First-principles data

We ran r2SCAN on BaCaGe in P4/nmm and found that its band gap pressure coefficient is -73.6 meV/GPa, its theoretical band gap volume deformation potential is 2.30 eV, its theoretical hydrostatic deformation potential of the lowest direct gap (dE/d ln V) is 2.30 eV and its B is 31.3 GPa.

We ran r²SCAN+rVV10 on Ba4BiAsO in Cmcm and found that its band gap pressure coefficient is -39.8 meV/GPa, its theoretical band gap volume deformation potential is 1.54 eV, its theoretical hydrostatic deformation potential of the lowest direct gap (dE/d ln V) is 1.67 eV and its B is 38.7 GPa.

When hauerite (MnS2) is calculated with r2SCAN, the band gap pressure coefficient is -63.9 meV/GPa, the theoretical band gap volume deformation potential is 4.21 eV, the theoretical hydrostatic deformation potential of the lowest direct gap (dE/d ln V) is 3.65 eV, the logarithmic volume derivative of the magnetic moment is 0.24 and the B is 65.9 GPa. As measured, it has a bulk modulus of 76 GPa (hauerite, powder, isothermal, static compression).

We ran r2SCAN on α-K3NiO2 and found that its band gap pressure coefficient is -15.8 meV/GPa, its theoretical band gap volume deformation potential is 0.39 eV, its theoretical hydrostatic deformation potential of the lowest direct gap (dE/d ln V) is 0.24 eV, its logarithmic volume derivative of the magnetic moment is 0.22 and its B is 25.0 GPa.

When Co(AsF3)2(AsF6)2 in P2_1/c is calculated with r²SCAN+U+rVV10, the band gap pressure coefficient is -21.5 meV/GPa, the theoretical band gap volume deformation potential is 0.43 eV, the theoretical hydrostatic deformation potential of the lowest direct gap (dE/d ln V) is 0.43 eV, the logarithmic volume derivative of the magnetic moment is 0.00 and the B is 19.9 GPa.

We ran r2SCAN on In2IrO6 in Pnnm and found that its band gap pressure coefficient is -12.1 meV/GPa, its theoretical band gap volume deformation potential is 1.26 eV, its theoretical hydrostatic deformation potential of the lowest direct gap (dE/d ln V) is 1.26 eV, its logarithmic volume derivative of the magnetic moment is 0.27 and its B is 104 GPa.

We ran r2SCAN on MgCo2S4 in Fd-3m and found that its band gap pressure coefficient is -10.6 meV/GPa, its theoretical band gap volume deformation potential is 1.14 eV, its theoretical hydrostatic deformation potential of the lowest direct gap (dE/d ln V) is 0.68 eV and its B is 107 GPa.

We ran r²SCAN+rVV10 on Cs4TlBr5 in I4 and found that its band gap pressure coefficient is -86.4 meV/GPa, its theoretical band gap volume deformation potential is 1.22 eV, its theoretical hydrostatic deformation potential of the lowest direct gap (dE/d ln V) is 1.22 eV and its B is 14.1 GPa.

We ran r²SCAN+rVV10 on C3HAg2N3O3 in C2/c and found that its band gap pressure coefficient is -29.6 meV/GPa, its theoretical band gap volume deformation potential is 1.10 eV, its theoretical hydrostatic deformation potential of the lowest direct gap (dE/d ln V) is 1.09 eV and its B is 37.2 GPa.

When MgHf(SO4)3 in R3c is calculated with r2SCAN, the band gap pressure coefficient is -5.3 meV/GPa, the theoretical band gap volume deformation potential is 0.23 eV and the B is 43.4 GPa.

We ran r²SCAN+rVV10 on HgAs2 in P-3m1 and found that its band gap pressure coefficient is -495 meV/GPa, its theoretical band gap volume deformation potential is 10.8 eV, its theoretical hydrostatic deformation potential of the lowest direct gap (dE/d ln V) is 3.57 eV and its B is 21.8 GPa.

When C7H13CoN6 in P2_1/m is calculated with r²SCAN+rVV10, the band gap pressure coefficient is 11.7 meV/GPa, the theoretical band gap volume deformation potential is -0.18 eV, the theoretical hydrostatic deformation potential of the lowest direct gap (dE/d ln V) is -0.41 eV and the B is 15.1 GPa.

We ran r²SCAN+rVV10 on Ag2MgSnTe4 in I-4 and found that its band gap pressure coefficient is 43.5 meV/GPa, its theoretical band gap volume deformation potential is -1.85 eV, its theoretical hydrostatic deformation potential of the lowest direct gap (dE/d ln V) is -1.85 eV and its B is 42.6 GPa.

When ZnFeSiO4 in Cmcm is calculated with r²SCAN+U, the band gap pressure coefficient is -7.7 meV/GPa, the theoretical band gap volume deformation potential is 1.17 eV, the theoretical hydrostatic deformation potential of the lowest direct gap (dE/d ln V) is 1.12 eV, the logarithmic volume derivative of the magnetic moment is 0.07 and the B is 152 GPa.

When CaTi4O9 in P4/n is calculated with r2SCAN, the band gap pressure coefficient is -88.3 meV/GPa, the theoretical band gap volume deformation potential is 2.83 eV and the B is 32.0 GPa.

When HgZnS2 in Pmc21 is calculated with r2SCAN, the band gap pressure coefficient is 33.4 meV/GPa, the theoretical band gap volume deformation potential is -2.24 eV, the theoretical hydrostatic deformation potential of the lowest direct gap (dE/d ln V) is -2.24 eV and the B is 66.9 GPa.

We ran r2SCAN on Ba7Ag(BO3)6 in P-1 and found that its band gap pressure coefficient is 54.6 meV/GPa, its theoretical band gap volume deformation potential is -3.23 eV, its theoretical hydrostatic deformation potential of the lowest direct gap (dE/d ln V) is -3.20 eV and its B is 59.1 GPa.

We ran r2SCAN on BaAl2P2 in P21/m and found that its band gap pressure coefficient is -23.1 meV/GPa, its theoretical band gap volume deformation potential is 1.24 eV, its theoretical hydrostatic deformation potential of the lowest direct gap (dE/d ln V) is 1.25 eV and its B is 53.6 GPa.

We ran r²SCAN+U on CaCrSi2O6 in C2/c and found that its band gap pressure coefficient is -22.9 meV/GPa, its theoretical band gap volume deformation potential is 2.27 eV, its theoretical hydrostatic deformation potential of the lowest direct gap (dE/d ln V) is 2.39 eV, its logarithmic volume derivative of the magnetic moment is 0.10 and its B is 99.0 GPa.

When calcite-type GaBO3 is calculated with r2SCAN, the band gap pressure coefficient is 63.0 meV/GPa, the theoretical band gap volume deformation potential is -13.2 eV, the theoretical hydrostatic deformation potential of the lowest direct gap (dE/d ln V) is -13.2 eV and the B is 209 GPa.

When In2Te3 in Cc is calculated with r²SCAN+rVV10, the band gap pressure coefficient is 35.1 meV/GPa, the theoretical band gap volume deformation potential is -0.84 eV, the theoretical hydrostatic deformation potential of the lowest direct gap (dE/d ln V) is -0.84 eV and the B is 24.0 GPa.

We ran r²SCAN+U on MgCoFe4O8 in R3m and found that its band gap pressure coefficient is -18.2 meV/GPa, its theoretical band gap volume deformation potential is 3.32 eV, its theoretical hydrostatic deformation potential of the lowest direct gap (dE/d ln V) is 1.39 eV, its logarithmic volume derivative of the magnetic moment is 0.14 and its B is 182 GPa.

When LiInSi2O6 in C2/c is calculated with r2SCAN, the band gap pressure coefficient is 63.9 meV/GPa, the theoretical band gap volume deformation potential is -6.97 eV, the theoretical hydrostatic deformation potential of the lowest direct gap (dE/d ln V) is -8.09 eV and the B is 109 GPa.

When BaAgScTe3 in P2_1/m is calculated with r²SCAN+rVV10, the band gap pressure coefficient is -45.7 meV/GPa, the theoretical band gap volume deformation potential is 1.68 eV, the theoretical hydrostatic deformation potential of the lowest direct gap (dE/d ln V) is 1.04 eV and the B is 36.7 GPa.